With r2SCAN meta-GGA, we obtain for zinc diffusing interstitially in aluminium arsenide (AlAs) (path: the lowest for long-range travel, charge +2) (remark: not checked against measurements) a lowest principal value of the saddle's elastic dipole less the ground state's orientation average (positive if it expands the crystal) of -0.8 eV, a middle principal value of the saddle's elastic dipole less the ground state's orientation average (positive if it expands the crystal) of 0.4 eV and a highest principal value of the saddle's elastic dipole less the ground state's orientation average (positive if it expands the crystal) of 0.4 eV.
Calculations on a C atom (in C2H5; bonded to 2 H and C, and to 3 Ta of the surface) of reacted ZnEt2 (split into C2H5Zn (on Ta) and C2H5 (on Ta)) on clean (110) surface of tantalum (areal coverage of 0.81 per square nanometer) with r2SCAN ΔSCF on r2SCAN+rVV10 geometries (remark: not checked against measurements; other products may be lower) yield a core-level C 1s binding-energy shift (relative to C bonded to 2 H, C and Zn in gaseous ZnEt2, after adding the adsorbate-free surface's work function) of -0.02 eV, an initial-state part of the C 1s shift (relative to C bonded to 2 H, C and Zn in gaseous ZnEt2, after adding the adsorbate-free surface's work function) of 2.87 eV and a final-state (screening) part of the C 1s shift (relative to C bonded to 2 H, C and Zn in gaseous ZnEt2, after adding the adsorbate-free surface's work function) of -2.89 eV.
Calculations on Fe on Ga's site next to Zn on Ga's site in wurtzite GaN (space group P63mc) (charge -1, spin 5/2, about Cs symmetry, nucleus: Ga with 4 N at 1.94 to 1.95 Å, 3.19 Å from the atom with the most spin, mean of 2 alike, the higher in isotropic coupling's size of 2 such) with HSE06 hybrid DFT yield a quadrupole coupling eQVzz/h of ⁶⁹Ga of 1.43 MHz, a field-gradient asymmetry η of 0.27, a net spin on the atom (in its Voronoi cell) of 0.008 electrons, a net s spin on the atom (in its PAW sphere) of 0.002 electrons, a net p spin on the atom (in its PAW sphere) of 0.004 electrons and a net d spin on the atom (in its PAW sphere) of 0.003 electrons.
With r2SCAN meta-GGA, we obtain for an added carbon atom in amorphous W$_{64}$B$_{20}$N$_{16}$ (in one cell, at the highest saddle of the easiest endless path, with nearby atoms B 1.57, B 1.66, W 2.07, W 2.09, W 2.18 Å away, without zero-point energy) (remark: not checked against measurements; a cell of the glass isn't fully settled; the settled glass's own saddles weren't calculated, which makes the barrier unsure; an unconverged hop may be higher; for H in metallic glasses such barriers are mostly above the measured ones; a learned potential made the glass) an activation energy of permeation (per atom, from diamond) of 2.17 eV and an activation energy of diffusion of 2.44 eV.
Calculations on an O atom (bonded to 3 Ga at 1.83 to 2.01 Å) (the lower in coupling of 2 such) in amorphous Ga2O3 (defect-free, quenched sample 8) with r2SCAN meta-GGA (remark: such values missed their lab check; a learned potential made the glass) yield a quadrupole coupling C_Q of ¹⁷O of 4.65 MHz and a field-gradient asymmetry η of 0.48.
Calculations on one Pt adatom on 2% biaxially tensile-strained free-standing monolayer 1H-MoS$_2$ with two S vacancies, one on each face, as near as they can be with HSE06+rVV10 on r2SCAN+rVV10 geometries (remark: not checked against measurements; the top is a crossing of two electronic states; leaving the opening costs more) yield a barrier to pass through the sheet from where it lands of 1.19 eV.
With HSE06 on r2SCAN geometries, we obtain for a Ga atom (bonded to 4 O; 2.98 Å from the defect) at interstitial H (charge -1; as H on metal; nearest metals Zn at 1.6 Å, Ga at 1.9 Å, Ga at 3.0 Å, Ga at 3.1 Å and Ga at 3.2 Å) in amorphous In-Ga-Zn-O (In:Ga:Zn = 1:2:1) (remark: such values missed their lab check; a learned potential made the glass; usually not the lowest form at this charge) a quadrupole coupling C_Q of ⁷¹Ga of 18.6 MHz.
With r2SCAN meta-GGA, we obtain for an O atom (bonded to 2 Ga and 1 Zn; 2.98 Å from the defect) at an O vacancy holding one H (charge +1; as H on metal; the missing O was bonded to 1 Ga and 2 Zn; nearest metals Zn at 1.6 Å, Zn at 1.9 Å, Ga at 2.8 Å, Ga at 3.2 Å and Ga at 3.4 Å) in amorphous gallium zinc oxide with an atomic Ga:Zn ratio of 1:1 (remark: not checked against measurements; a learned potential made the glass; includes a lasting rearrangement of the glass; without the cell's charged background, about 0.2 eV higher per unit of positive charge; with the core hole its sign may differ) an initial-state O 1s binding-energy shift (relative to its element's mean in the defect-free film) of -0.36 eV and an initial-state O 1s binding-energy shift (relative to the same atom without the defect) of -0.07 eV.
Calculations on nitrogen on the oxygen site near the interface of a-HfO$_2$ on a-In$_3$GaZn$_2$O$_8$ (z = 6.4 Å into a-In$_3$GaZn$_2$O$_8$ (z = 0 at interface 1), bonding neighbors: 1 Ga, 2 In, 1 Zn) with HISS (remark: one site in one model; shallow levels aren't counted; includes a wider rearrangement of the stack; a more oxidized form may be more stable; its depth differs with its charge) yield a stable charge with the Fermi level at the VBM of amorphous In3GaZn2O8 of 5 e and a stable charge with the Fermi level at the CBM of amorphous In3GaZn2O8 of -1 e.
With HSE06 on r2SCAN geometries, we obtain for an In atom (bonded to 6 O; 3.65 Å from the defect) at interstitial H (charge -1; as H on metal; nearest metals In at 1.8 Å, In at 1.9 Å, In at 3.0 Å, In at 3.5 Å and Zn at 3.6 Å) in amorphous indium zinc oxide with an atomic In:Zn ratio of 5:1 (remark: such values missed their lab check, which had only other elements; a learned potential made the glass; usually not the lowest form at this charge) a quadrupole coupling C_Q of ¹¹⁵In of -227 MHz.
With TASK on r2SCAN geometries, we obtain for InAlP$_2$ (space group P-4m2) with 12.5% of the Al atoms replaced by Cd (1.4×10²¹ cm⁻³) (non-SOC calculation, ordered alloy host at its undoped r2SCAN lattice constants, periodic neutral impurity array) (remark: not checked against measurements) a dopant scattering potential for holes (rms matrix element times cell volume, between states 0.78 Å⁻¹ apart and 0.21 eV from the band edge) of 73 eV Å³.
With PBEsol on HSE06 geometries, we obtain for F on O's site next to interstitial H in HfSiO4 (space group I41/amd) (charge -1, spin 1/2, about C1 symmetry, nucleus: O with 1 Si at 1.65 Å and 2 Hf at 2.16 to 2.22 Å, 4.43 Å from the atom with the most spin) (remark: this charge is never the stable one) an isotropic ¹⁷O hyperfine coupling a of -7.11 MHz, an axial ¹⁷O hyperfine coupling b (A∥ = a + 2b) of -0.21 MHz and a net spin on the atom (in its Voronoi cell) of 0.002 electrons.
Calculations on the reaction Ni(CH2CHCH2)(Cp)* → Ni(CH2CHCH)(Cp)* + H* on Si-terminated NiSi2(111) precovered with 5.2 CH2CHCH2 per nm² (simulation cell of 1.15 nm² in the surface plane) with harmonic transition-state theory on RPBE//rev-vdW-DF2 (remark: the surface itself rearranges; the layer rearranges into a lower form than its reference; the layer has a lower arrangement that the search missed; counts from the reactant's rearranged layer; the top may be too high, as its layer is in a higher form than the reactant's; the search may have missed a lower arrangement of the layer; may be too fast, as any rise to the separated fragments isn't counted; the reactant is unbound in this method, so this means little) yield a log10 of the forward rate constant in s⁻¹ (200 °C) of -17.0, a log10 of the forward rate constant in s⁻¹ (300 °C) of -11.9 and a log10 of the forward rate constant in s⁻¹ (400 °C) of -8.3.
With optB88-vdW//rev-vdW-DF2, we obtain for the reaction NbH3Cp2(g) + 2 SiH3N(CH3)2(g) → NbSi2(s) + 2 CpH(g) + 2 CH3NCH2(g) + 9/2 H2(g) (remark: this method missed its lab check, putting depositions too far uphill) an electronic reaction energy of 2.50 eV, a reaction free energy with each gas at 1 bar (200 °C) of -1.31 eV, a reaction free energy with each gas at 1 bar (300 °C) of -2.02 eV and a reaction free energy with each gas at 1 bar (400 °C) of -2.73 eV.
Calculations on diffusion of the pair of substitutional Mo and a vacancy on Ni sites along the Σ5 (310)[001] symmetric tilt grain boundary in CsCl-type NiAl with DFT (PBEsol) (remark: not checked against measurements) yield a segregation energy from the same defect in bulk NiAl (negative if bound) of -1.06 eV.
Calculations on the reaction Si-O + HBr → Si-Br + H-O of one molecule with one Si-O bond in fluorosilicate glass (SiOF) with 7% F (modelled as Si36F8O68) (at one 1.62 Å bond picked for a low transition state, with the attacked Si bonded to 1 F and 3 O, and the leaving O to 2 Si at an angle of 122° to the bond) with r2SCAN+rVV10 (remark: this method missed its lab check on reaction energies; the glass is a bond-switching model; the attacked bond doesn't fully break) yield a reaction energy (from the free gas and the empty glass, negative if favourable) of 0.50 eV.
With r2SCAN meta-GGA, we obtain for an In atom (bonded to 5 O; 3.33 Å from the defect) at interstitial H (charge -1; as H on metal; nearest metals In at 2.0 Å, In at 2.1 Å, In at 2.4 Å, In at 2.8 Å and In at 3.3 Å) in a-In$_2$O$_3$ (remark: not checked against measurements; a learned potential made the glass; usually not the lowest form at this charge; without the cell's charged background, about 0.2 eV higher per unit of positive charge; with the core hole its sign may differ) an initial-state In 1s binding-energy shift (relative to its element's mean in the defect-free film) of 0.23 eV and an initial-state In 1s binding-energy shift (relative to the same atom without the defect) of 0.04 eV.
With r2SCAN meta-GGA, we obtain for a boron interstitial defect in quartz (silicon dioxide) (space group P3$_2$21) (net magnetization 0 μB (q = +1), 1 μB (q = 0), metastable geometry for q = 0) (remark: one charge is never the lowest (negative U); such values missed their lab check) a relaxation energy (charge +1, from the geometry of charge 0) of 1.71 eV, a Huang Rhys factor (charge +1, from the geometry of charge 0) of 66, an effective phonon energy (charge +1, along the +1/0 configuration coordinate) of 22 meV, an effective phonon energy (charge 0, along the +1/0 configuration coordinate) of 22 meV and an emission width at 0 K (hole capture at charge 0) of 0.61 eV.
Calculations on a substitutional rhodium impurity at the gallium site in gallium(III) arsenide (GaAs) (net spin moment: 2 μB for charge 0, 3 μB for charge -1) with HSE06 hybrid DFT (remark: the spin is unsure; such energies were too low in their lab check) yield a vertical emission energy if radiative (electron capture at charge 0) of 0.54 eV, a vertical photoionization energy (electron release from charge -1) of 0.84 eV, a vertical emission energy if radiative (hole capture at charge -1) of 0.51 eV and a vertical photoionization energy (hole release from charge 0) of 0.81 eV.
Calculations on a C atom (in CH3; bonded to 3 H, and to Ge of the surface) of reacted AlMe2(OiPr) (split into C4H10AlClO (with Cl from the slab, with no bond to the surface) and CH3 (on Ge)) on (100)-oriented Si$_{0.5}$Ge$_{0.5}$ in the 2×1 dimer reconstruction with one chemisorbed Cl at every dimer atom (areal coverage of 0.82 per square nanometer) with r2SCAN ΔSCF on r2SCAN+rVV10 geometries (remark: not checked against measurements; one random arrangement of the alloy; other products may be lower) yield a core-level C 1s binding-energy shift (relative to C bonded to 3 H and Al in gaseous AlMe2(OiPr)) of -0.07 eV, an initial-state part of the C 1s shift (relative to C bonded to 3 H and Al in gaseous AlMe2(OiPr)) of 2.23 eV and a final-state (screening) part of the C 1s shift (relative to C bonded to 3 H and Al in gaseous AlMe2(OiPr)) of -2.30 eV.
With rev-vdW-DF2//r2SCAN+rVV10, we obtain for the reaction Si-H* + AlEt3 → Si-Et* + AlHEt2 (ligand's swap with surface hydrogen) on Si(100)-(2×1), with one H on each dimer atom (1.18 nm² cell) (remark: not checked against measurements) an adsorption energy before reaction (negative if bound) of -0.70 eV, a reaction energy (from the separated reactants to the separated products) of -0.16 eV, a reaction energy (from the separated reactants to the separated products, at the best site found) of -0.20 eV, a reaction energy (from the separated reactants to the adsorbed products, before desorption) of -0.68 eV and a desorption energy of the gaseous product of 0.53 eV.
Calculations on an O atom (bonded to 3 Ga; 2.59 Å from the defect) at an O vacancy (charge +2; the missing O was bonded to 2 Ga and 1 Zn; nearest metals Ga at 1.7 Å, Ga at 2.3 Å, Zn at 2.5 Å, Ga at 3.4 Å and Zn at 3.7 Å) in amorphous In-Ga-Zn-O (In:Ga:Zn = 2:3:1) with HSE06 on r2SCAN geometries (remark: such values missed their lab check; a learned potential made the glass; includes a lasting rearrangement of the glass) yield a quadrupole coupling C_Q of ¹⁷O of 6.14 MHz.
With RPBE, we obtain for Mg at the coincidence interface of Cu(111) with C-terminated 3C-SiC(-1-1-1) (one solute atom per 0.72 nm², matched at 13:9 surface cells, rotated by 13.9°, SiC strained by -1.4% and -1.4%) (remark: not checked against measurements; an idealized interface, with no sites tried inside the SiC) a segregation energy from a substitutional site in bulk Cu (negative if bound) (most stable site) of -0.90 eV.
With PBEsol on r2SCAN geometries, we obtain for a substitutional potassium impurity at the titanium site in titanium trialuminide (TiAl$_3$) (space group I4/mmm) (Δμ$_i$ ≤ 0 and vacancy E$_f$ ≥ 0 as the only bounds on the rich limits, no limits from other compounds) (remark: not checked against measurements) a solution energy (Ti-rich, K from bulk K) of 5.02 eV and a solution energy (Al-rich, K from bulk K) of 3.40 eV.